Simulation summary

We ran LAK on r2SCAN geometries on an O atom (neighbours Ga at 1.83 Å (which has 4 O), Zn at 1.97 Å (6 O), In at 2.08 Å (4 O); 3.33 Å from the defect) at an O vacancy (charge +1; the missing O was bonded to 1 In, 1 Ga and 1 Zn; nearest metals In at 2.0 Å, Ga at 2.1 Å, Zn at 2.2 Å, Ga at 3.3 Å and Ga at 3.7 Å) in amorphous In-Ga-Zn-O (In:Ga:Zn = 1:4:1) (remark: a learned potential made the glass; this form is never the stable one in HSE06) and found that its s-projected atomic spin population (PAW sphere) is 0.005 electrons and its p contribution to the atom's net spin in its projector augmented-wave (PAW) sphere is 0.047 electrons. We ran HSE06 on r2SCAN geometries on an O atom (neighbours Ga at 1.85 Å (which has 3 O), Ga at 1.86 Å (4 O), Ga at 1.94 Å (4 O); 1.86 Å from the defect) at an O vacancy (charge +1; the missing O was bonded to 3 Ga; nearest metals Ga at 1.6 Å, Ga at 1.9 Å, Ga at 2.4 Å, Zn at 3.5 Å and Zn at 3.7 Å) in amorphous Ga-Zn-O with Ga:Zn = 1:2 (remark: a learned potential made the glass; this form is never the stable one in HSE06) and found that its s-projected atomic spin population (PAW sphere) is 0.009 electrons and its p contribution to the atom's net spin in its projector augmented-wave (PAW) sphere is 0.062 electrons. We ran r²SCAN on an In atom (neighbours O at 2.03, 2.14 and 2.27 Å; H at 1.94 Å; nearest metal In at 2.99 Å; 1.79 Å from the defect) at an O vacancy holding one H (charge 0; as H on metal; the missing O was bonded to 2 In and 2 Zn; nearest metals In at 1.8 Å, In at 2.2 Å, Zn at 2.3 Å, Zn at 2.5 Å and Ga at 4.0 Å) in a-InGaZnO4 (low density, 5.24 g/cc) (remark: a learned potential made the glass; this form is never the stable one in HSE06) and found that its s-projected atomic spin population (PAW sphere) is 0.030 electrons, its p contribution to the atom's net spin in its projector augmented-wave (PAW) sphere is 0.014 electrons and its d-orbital spin population in the atom's PAW sphere is 0.006 electrons. We ran HSE06 on r2SCAN geometries on an In atom (neighbours O at 2.08, 2.14, 2.23, 2.26, 2.27 and 2.36 Å; nearest metal Zn at 2.99 Å; 5.22 Å from the defect) at an O vacancy holding one H (charge 0; as H on metal; the missing O was bonded to 1 Ga and 2 Zn; nearest metals Ga at 1.8 Å, Zn at 2.1 Å, Zn at 2.7 Å, Zn at 2.8 Å and Zn at 3.7 Å) in amorphous In-Ga-Zn-O (In:Ga:Zn = 1:1:2) (remark: a learned potential made the glass; it may ionize in a larger cell; this form is never the stable one in HSE06) and found that its s-projected atomic spin population (PAW sphere) is 0.004 electrons, its p contribution to the atom's net spin in its projector augmented-wave (PAW) sphere is 0.001 electrons and its d-orbital spin population in the atom's PAW sphere is 0.001 electrons. We ran r²SCAN on a Zn atom (neighbours O at 1.94, 1.95, 1.98 and 2.11 Å; H at 1.90 Å; nearest metal Zn at 2.69 Å; 1.9 Å from the defect) at interstitial H (charge 0; as H on metal; nearest metals Zn at 1.7 Å, Zn at 1.9 Å, Ga at 3.1 Å, Zn at 3.4 Å and Ga at 3.6 Å) in amorphous Ga-Zn oxide (Ga:Zn = 1:1) (remark: a learned potential made the glass; the structure isn't a minimum in HSE06; this form is never the stable one in HSE06) and found that its s-projected atomic spin population (PAW sphere) is -0.010 electrons, its p contribution to the atom's net spin in its projector augmented-wave (PAW) sphere is -0.009 electrons and its d-orbital spin population in the atom's PAW sphere is 0.060 electrons. When an In atom (neighbours O at 2.08, 2.09, 2.14, 2.17, 2.21 and 2.34 Å; nearest metal Ga at 2.85 Å; 5.03 Å from the defect) at an O vacancy (charge +1; the missing O was bonded to 1 In and 3 Ga; nearest metals Ga at 1.8 Å, Ga at 1.8 Å, Ga at 2.3 Å, In at 2.8 Å and Ga at 3.1 Å) in amorphous In-Ga-O with In:Ga = 1:2 is calculated with HSE06 on r2SCAN geometries (remark: a learned potential made the glass; this form is never the stable one in HSE06), the s-projected atomic spin population (PAW sphere) is 0.004 electrons, the p contribution to the atom's net spin in its projector augmented-wave (PAW) sphere is 0.001 electrons and the d-orbital spin population in the atom's PAW sphere is 0.001 electrons. We ran LAK on r2SCAN geometries on an H atom (neighbours Zn at 1.85 Å (which has 4 O), Zn at 1.89 Å (5 O); nearest O at 2.27 and 2.36 Å) with the most spin in its sphere at interstitial H (charge 0; as H on metal; nearest metals Zn at 1.8 Å, Zn at 1.9 Å, Zn at 2.4 Å, In at 2.6 Å and In at 2.9 Å) in amorphous In-Zn oxide (In:Zn = 2:1) (remark: a learned potential made the glass; the structure isn't a minimum in HSE06; this form is never the stable one in HSE06) and found that its s-projected atomic spin population (PAW sphere) is 0.211 electrons. We ran LAK on r2SCAN geometries on an In atom (neighbours O at 2.07, 2.07, 2.13, 2.20 and 2.31 Å; nearest metal Ga at 3.21 Å; 3.05 Å from the defect) at interstitial H (charge 0; as H on metal; nearest metals Zn at 1.7 Å, Zn at 1.8 Å, Ga at 2.9 Å, In at 3.0 Å and Zn at 3.1 Å) in amorphous In-Ga-Zn-O (In:Ga:Zn = 5:1:6) (remark: a learned potential made the glass; the structure isn't a minimum in HSE06; this form is never the stable one in HSE06) and found that its s-projected atomic spin population (PAW sphere) is -0.002 electrons, its p contribution to the atom's net spin in its projector augmented-wave (PAW) sphere is -0.002 electrons and its d-orbital spin population in the atom's PAW sphere is 0.000 electrons. When an In atom (neighbours O at 2.09, 2.14, 2.17, 2.19 and 2.21 Å; nearest metal Ga at 3.12 Å; 2.58 Å from the defect) at an O vacancy (charge +1; the missing O was bonded to 1 In and 2 Ga; nearest metals Ga at 1.9 Å, In at 2.6 Å, Ga at 2.8 Å, In at 3.2 Å and Ga at 3.5 Å) in amorphous In-Ga-Zn-O (In:Ga:Zn = 2:3:1) is calculated with LAK on r2SCAN geometries (remark: a learned potential made the glass; it may ionize in a larger cell; this form is never the stable one in HSE06), the s-projected atomic spin population (PAW sphere) is 0.010 electrons, the p contribution to the atom's net spin in its projector augmented-wave (PAW) sphere is 0.006 electrons and the d-orbital spin population in the atom's PAW sphere is 0.003 electrons. When a Ga atom (neighbours O at 1.82, 1.84, 1.85 and 1.85 Å; nearest metal Ga at 3.09 Å; 3.67 Å from the defect) at an O vacancy holding one H (charge 0; as H on metal; the missing O was bonded to 3 Ga; nearest metals Ga at 1.6 Å, Ga at 1.8 Å, Ga at 2.3 Å, Ga at 3.4 Å and Ga at 3.5 Å) in amorphous Ga-Zn-O with Ga:Zn = 5:1 is calculated with r²SCAN (remark: a learned potential made the glass; this form is never the stable one in HSE06), the s-projected atomic spin population (PAW sphere) is 0.003 electrons, the p contribution to the atom's net spin in its projector augmented-wave (PAW) sphere is 0.003 electrons and the d-orbital spin population in the atom's PAW sphere is 0.001 electrons. When a Zn atom (neighbours O at 2.06, 2.07, 2.07, 2.11 and 2.23 Å; nearest metal Zn at 2.81 Å; 4.23 Å from the defect) at an O vacancy (charge +1; the missing O was bonded to 3 In; nearest metals In at 2.0 Å, In at 2.0 Å, In at 2.2 Å, Zn at 3.2 Å and Zn at 3.2 Å) in amorphous In-Zn-O with In:Zn = 1:5 is calculated with HSE06 on r2SCAN geometries (remark: a learned potential made the glass; it may ionize in a larger cell; this form is never the stable one in HSE06), the s-projected atomic spin population (PAW sphere) is 0.002 electrons, the p contribution to the atom's net spin in its projector augmented-wave (PAW) sphere is 0.002 electrons and the d-orbital spin population in the atom's PAW sphere is 0.001 electrons. When an O atom (neighbours Zn at 1.87 Å (which has 5 O), Zn at 1.89 Å (4 O), Zn at 1.93 Å (4 O); 2.31 Å from the defect) at interstitial H (charge 0; as H on metal; nearest metals Zn at 1.8 Å, Zn at 1.9 Å, Zn at 2.8 Å, Zn at 3.1 Å and Ga at 3.3 Å) in amorphous Ga-Zn-O with Ga:Zn = 2:1 is calculated with r²SCAN (remark: a learned potential made the glass; this form is never the stable one in HSE06), the s-projected atomic spin population (PAW sphere) is 0.008 electrons and the p contribution to the atom's net spin in its projector augmented-wave (PAW) sphere is 0.183 electrons.